First-principles data

According to HSE06, tetragonal Hf$_5$Au [P4/mmm] has a calculated band gap of 0.00 eV.